Computed values

- Mg2SnGeN4 in Pc, -0.75% biaxial strain in the (100) plane: PBE longest distance from Sn to its first shell of neighbours 2.098 Å, strain normal to the (100) plane 0.477 %
- Mg14SnSb in Amm2, +1.2% biaxial strain in the (001) plane: PBEsol longest distance from Sn to its first shell of neighbours 3.439 Å, strain normal to the (001) plane -0.909 %